Calculated properties

According to PBE0-D3(BJ)//ωB97X-D3(BJ), the product complex of the gas-phase silylation TaH3Cp2 + SiH4 → TaH3(SiH3)Cp + CpH (S = 0) (remark: not checked against measurements) has a relative enthalpy at 298 K (vs. separated reactants) of 42.9 kJ/mol.